DFT results

formula & space group & system & theory & remark & result \\
\hline
TiWS₄ & P-3m1 & - & r²SCAN+rVV10 & - & density 5.38 g/cm³; energy above competing phases 36 meV/atom; cohesive energy 5.45 eV/atom; states at Fermi level 0.09 per eV per atom \\
BaNi2HfO6 & C2/m & - & r²SCAN+U & - & energy of formation -2.32 eV per atom \\
LaMgTiN₃ & Fddd & - & DFT-r2SCAN & - & net moment 0.00 μB per atom \\
Mn₂CrO₆ & P4₂/mnm & - & r²SCAN+U & - & density 5.12 g/cm³ \\
TaNbW₂S₈ & Pmm2 & - & r²SCAN+D4 & - & volume 19.0 Å³ per atom \\
Mg₂CrRuO₆ & R3 & - & r²SCAN+U & - & bulk modulus 197 GPa \\
Pd2HfTaSe6 & Cm & no spin & r²SCAN+rVV10 & - & volume 22.7 Å³ per atom \\
LaGeO2(PO4) & Pc & - & r²SCAN+rVV10 & - & density 5.43 g/cm³; energy above competing phases 104 meV/atom; cohesive energy 5.98 eV/atom \\
LuOCl & P4/nmm & (001) surface & r²SCAN+rVV10 & - & surface energy 0.29 J/m² \\
K₃Mg₂Mn₄Zn₆P₉ & C2/m & - & DFT-r2SCAN & - & density 3.55 g/cm³; energy above competing phases 84 meV/atom; cohesive energy 2.91 eV/atom \\
ScTi₉Te₁₂ & C2/m & - & DFT-PBEsol & the magnetic order is undecided & net moment 0.00 μB per atom \\
BaNi2TiO6 & Cm & - & r²SCAN+U & - & largest atomic moment 1.68 μB; magnetisation 0.03 T; lead of parallel spins over the best other order -57 meV per magnetic atom \\
YAlB₄(101) surface & P4/mmm & - & DFT-r2SCAN & - & work function 3.48 eV \\
SrI₂ & Pbca & - & DFT-r2SCAN & - & shear modulus 9 GPa; Young's modulus 24 GPa \\
PdHfF₆ & R-3 & - & DFT-HSE06 & - & computed band gap 4.43 eV \\
Co₃Al₂ & I4/mmm & - & r²SCAN+rVV10 & - & net moment 0.56 μB per atom \\
D019 Mn₃Ga & P6₃/mmc & - & PBEsol+DMFT at 600 K with a fixed double counting & - & magnetic ions' share of the states at the poorer edge of the gap by DMFT, taken as 0 if there is no gap or a wide band sets it 0.00 %; mean lasting moment of the Mn atoms by DMFT 3.30 μB \\
ScSn₂Bi₃ & P3m1 & - & r²SCAN+rVV10 & - & density 7.74 g/cm³; energy above competing phases 39 meV/atom; cohesive energy 3.38 eV/atom; states at Fermi level 0.13 per eV per atom \\
Cu₂ZrRuO₆ & P1 & - & DFT-r2SCAN & - & volume 11.1 Å³ per atom \\
HgNi₃O₄ & P6₃/mmc & - & r²SCAN+U & - & largest atomic moment 1.67 μB; magnetisation 0.00 T; lead of parallel spins over the best other order -69 meV per magnetic atom \\
AgNiO₃ & Cmmm & - & DFT-r2SCAN & - & bulk modulus 191 GPa \\
Nb2S5 & C2/m & - & r²SCAN+rVV10 & - & energy of formation -1.06 eV per atom \\
In₂SbSe₅ & P-3m1 & - & r²SCAN+rVV10 & - & density 5.59 g/cm³; energy above competing phases 73 meV/atom; cohesive energy 3.14 eV/atom \\
CdIn₂GeAs₄ & I-42m & - & r²SCAN+rVV10 & - & density 5.59 g/cm³; energy above competing phases 6 meV/atom; cohesive energy 3.11 eV/atom \\